Calculated properties

At the LC-ωPBE-D3(BJ)/SMD//B3LYP-D4 level, HF2⁻ attack in water that cleaves the Ge–O bond of Ge(OH)2F-OSiH3 (a molecular model of SiGe oxide) (3 further explicit waters, etchant at 1 mol/L, associative path) (remark: this method missed its lab check) shows a free energy of activation ΔG_act (25 °C, max. rise from reactants or any prior minimum) of 33.6 kJ mol⁻¹ and a log10 k (Eyring, per bond, k in s⁻¹, 25 °C, 1 M etchant) of 6.9.

According to PBEsol ΔSCF on r2SCAN+rVV10 geometries, a surface Al atom (bonded to 3 N, and to N of the adsorbate; 0.1 Å below the adsorbate-free surface's top heavy atom) beside intact adsorbed N2 on pristine AlN(10-10) (coverage 1.08 per nm²) (remark: its lab check passed, but had no case like this) has an Al 2p3/2 binding energy shift relative to the substrate peak of 0.81 eV.

According to LAK on r2SCAN geometries, a Ga atom (bonded to 4 O; 3.98 Å from the defect) at an O vacancy holding one H (charge +1; as H on metal; the missing O was bonded to 1 In and 2 Ga; nearest metals Ga at 1.7 Å, In at 2.2 Å, Ga at 2.8 Å, In at 3.4 Å and Ga at 3.6 Å) in amorphous In-Ga oxide (In:Ga = 1:1) (remark: such values missed their lab check; a learned potential made the glass; includes a lasting rearrangement of the glass; the sign means little, as η is near 1) has a nuclear quadrupole coupling constant C_Q of ⁷¹Ga of 10.3 MHz.

According to rev-vdW-DF2, the reaction SiCl2F2* → SiClF2* + Cl* on Si-terminated IrSi(011) (axes b < a < c) (remark: not checked against measurements) has an energy change of the surface reaction, each species adsorbed on its own of -1.62 eV.

At the HSE06 (partly with r2SCAN force constants) + T-matrix and Boltzmann transport level, Ga at the Be position (GaBe) in wurtzite BeO (charge +1, no free-carrier scattering, 1e20 defects/cm³, averaged over directions) (remark: the same calculation in r2SCAN missed its lab check on dopants that give free carriers; the defect's scattering is probably a little low) shows a κL reduction at room temperature of 52 % and a defect-induced thermal resistivity at room temperature of 2.8 m K/kW.

At the r²SCAN level, a Ga atom (neighbours O at 1.85, 1.87, 1.89 and 2.08 Å; H at 1.76 Å; nearest metal In at 3.12 Å; 1.76 Å from the defect) at interstitial H (charge -1; as H on metal; nearest metals Ga at 1.8 Å, In at 2.1 Å, Zn at 2.6 Å, Zn at 2.7 Å and In at 3.0 Å) in amorphous In-Ga-Zn-O (In:Ga:Zn = 2:1:1) (remark: not checked against measurements; a learned potential made the glass; usually not the lowest form at this charge; without the cell's charged background, about 0.2 eV higher per unit of positive charge; with the core hole its sign may differ) shows a Ga 1s binding energy shift without final-state effects, relative to the Ga average in the defect-free film of -0.06 eV and an initial-state Ga 1s core-level shift (CLS) from the same atom's binding energy in the pristine structure of -0.13 eV.

According to r²SCAN, w-Al0.67Sc0.33N:(Hf,C) with Hf substituting 4.17% of cations and C substituting 4.17% of anions (stress-free, one quasi-random Al30Sc16Hf2C2N46 cell, single domain) (remark: not checked against measurements) has a piezoelectric constant e33 of 2.74 C/m2, a piezoelectric constant e31 of -0.72 C/m2, a piezoelectric constant e15 of -0.19 C/m2 and a thin-film piezoelectric stress constant e31,f (clamped) of -2.54 C/m2.

According to TASK on r2SCAN+rVV10 geometries, a wurtzite AlN(0001) film sandwiched between two Ir(111) electrodes under short-circuit boundary conditions (8 cation planes thick, fcc Ir strained to fit the film, abrupt single-domain model) (remark: the same calculation in r2SCAN+rVV10 missed its lab check; includes any change in the interface's bonding) has a ΔφBn on switching P from pointing toward the electrode to pointing away from it of -0.21 eV.

At the optB88-vdW//rev-vdW-DF2 level, the reaction Co(iPr-dad)2(g) + SiHCl3(g) → CoSi(s) + 2 CH3CN(g) + C2H4(g) + 5 C2H2(g) + 2 H2(g) + 3 HCl(g) + 2 NH3(g) (iPr-dad: 1,4-diisopropyl-1,4-diazabutadiene) (remark: this method missed its lab check, putting depositions too far uphill) shows a reaction energy (electronic) of 16.78 eV, a free energy of reaction, ΔGr, at 200 °C and a partial pressure of 1 bar for each gas of 5.70 eV, a free energy of reaction, ΔGr, at 300 °C and a partial pressure of 1 bar for each gas of 3.70 eV and a free energy of reaction, ΔGr, at 400 °C and a partial pressure of 1 bar for each gas of 1.70 eV.

According to HSE06-D3(BJ)//r2SCAN+rVV10, the etch step (*Ge)(*GeF)(*Si)SiF + HF(g) → (*GeF)(*Si)SiF2 + *GeH (HF breaking the Si-Ge back bond) on Si0.5Ge0.5(100)-2×1 with one F saturating the dangling bond of each dimer atom (at the Si that starts bonded to F at 1.59, Si at 2.35, Ge at 2.39 and Ge at 2.47 Å, whose 2.39 Å bond breaks, 1.22 nm² cell) (remark: not checked against measurements; one random arrangement of the alloy) has an E_ads = E(surface + reactant) − E(surface) − E(reactant) of -0.46 eV and a product energy relative to the separated reactants of -0.43 eV.

At the B2GP-PLYP-D3(BJ)//ωB97X-D3(BJ) level, the gas-phase dissociative ionization e⁻ + PCl2(SMe) → PCl(SMe)⁺ + Cl + 2 e⁻ (remark: not checked against measurements) shows a 0 K thermochemical threshold energy of 10.70 eV.

At the r2SCAN with semicore states level, an O atom (bonded to 1 In, 1 Ga and 1 Zn at 1.79 to 2.06 Å) in low-density amorphous InGaZnO4 (5.53 g/cm³) (defect-free, quenched sample 7) (remark: such values missed their lab check; a learned potential made the glass) shows a C_Q (e²qQ/h) of ¹⁷O of 5.31 MHz.

According to rev-vdW-DF2, the reaction MoCl5(g) + 5/6 B2H6(g) → Mo(s) + 5/3 BCl3(g) + 5/2 H2(g) (remark: this method missed its lab check, putting depositions too far uphill) has a reaction energy (electronic) of -1.65 eV, a free energy of reaction, ΔGr, at 200 °C and a partial pressure of 1 bar for each gas of -3.19 eV, a free energy of reaction, ΔGr, at 300 °C and a partial pressure of 1 bar for each gas of -3.44 eV and a free energy of reaction, ΔGr, at 400 °C and a partial pressure of 1 bar for each gas of -3.70 eV.

At the ωB97M-V//r2SCAN+rVV10 level, CO adsorbate on bixbyite Y2O3(111) bearing 3.1 bridging F per nm² from fluorination (coverage 0.52 per nm², intact) (remark: not checked against measurements) shows an E_ads (negative for stable adsorption) of -0.39 eV.

According to r2SCAN with HSE06 band edges + a polaron self-interaction correction, Ga at the Si position (GaSi) in sinoite (Si2ON2) (in the growth that favours it most, with chemical potentials relative to the elements of -0.27 eV for Ga and -1.69 eV for Si) (remark: not checked against measurements) has a ΔEf(q = 0) with the Fermi energy at the VBM of 2.74 eV.

At the PBEsol ΔSCF on r2SCAN+rVV10 geometries level, an O atom (in C3H6O2; bonded to C, and to Si of the surface) of reacted EtCOOH (inserted into a surface Si-Si bond) on Si(100)-2×1 surface saturated with H–Si–Si–OH dimers, all oriented the same way within a row (coverage 0.85 per nm²) (remark: not checked against measurements; other products may be lower) shows a core-level O 1s binding-energy shift (relative to O bonded to C in gaseous EtCOOH) of -1.72 eV.